First-principles data

With r2SCAN+rVV10, we obtain for the reaction Te(C2H5)2(g) → TeC2H5* + C2H5* (dissociative adsorption) at the two atoms of one dimer (bare As and bare As) on clean GaAs(001)-c(4×4)β (the dimer is the middle one of its block, 1.28 nm² cell) a transition-state interatomic distance of the Te–As bond made in the reaction of 2.77 angstrom, a transition-state interatomic distance of the C–As bond made in the reaction of 3.51 angstrom, a d(Te–C) at the TS (bond cleaved) of 3.76 angstrom and a minimum possible magnitude of the imaginary frequency at the saddle point of 50 1/cm.